Calculated properties

1. (001) tetragonal CaCu4P2 surface in P42/mnm, 9.4-Å-thick slab: BLYP (remark: doubtful: it includes the strain energy of another functional's geometry) specific surface energy 0.83 J/m²
2. PaO2 in Fm-3m, (311) surface, 8.1 Å film: r²SCAN specific surface energy 1.92 J/m²